Computed values

According to DFT (PBE), trigonal LaScGaN3 (P3m1) has a formation energy from the elements of -0.89 eV/atom. According to r2SCAN+D3(BJ), In2Al5PAs6 (Cm) (remark: doubtful: it includes the strain energy of another functional's geometry) has a formation energy from the elements of -0.54 eV/atom. According to MACE-MPA-0+D3(BJ) (machine-learned potential), trigonal La5LuO9 (P3m1) has a formation energy from the elements of -3.68 eV/atom. At the DFT (PBE) level, VTaSiGe (Pmmm) shows a formation energy from the elements of -0.15 eV/atom. At the DFT (PBEsol) level, rhombohedral Na2BiSbO6 (R3) shows a formation energy from the elements of -1.39 eV/atom. According to DFT (PBE), tetragonal K2ReF4Cl2 (P4/mmm) has a formation energy from the elements of -1.65 eV/atom. According to r2SCAN meta-GGA, rhombohedral silver aluminum telluride (R-3m) (remark: doubtful: it includes the strain energy of another functional's geometry) has a formation energy from the elements of -0.27 eV/atom. According to DFT (PBE), orthorhombic TaMoO4 (Cmmm) (remark: doubtful: it includes the strain energy of another functional's geometry) has a formation energy from the elements of -2.18 eV/atom. According to r2SCAN+D3(BJ), trigonal Sn4S7Te (P3m1) has a formation energy from the elements of -0.49 eV/atom. According to DFT (PBE), LaInGa2S6 (P4/mmm) (remark: doubtful: it includes the strain energy of another functional's geometry) has a formation energy from the elements of -0.64 eV/atom. At the MACE-MPA-0 (machine-learned potential) level, orthorhombic Fe2Pt3PdNi2 (Pmm2) shows a formation energy from the elements of -0.17 eV/atom. According to DFT (PBE), rhombohedral Na2HfMoO6 (R3) (remark: doubtful: it includes the strain energy of another functional's geometry) has a formation energy from the elements of -2.38 eV/atom. At the PBE+D3(BJ) level, trigonal TiSnS4 (P-3m1) shows a formation energy from the elements of -0.93 eV/atom. According to DFT (PBEsol), monoclinic Sr2MgB2Se6 (C2/m) has a formation energy from the elements of -0.93 eV/atom. According to PBE+U, Na6TiCrO7 (Pc) has a formation energy from the elements of -2.22 eV/atom. According to r2SCAN+rVV10, PbZnS2 (R-3m) (remark: doubtful: it includes the strain energy of another functional's geometry) has a formation energy from the elements of -0.68 eV/atom.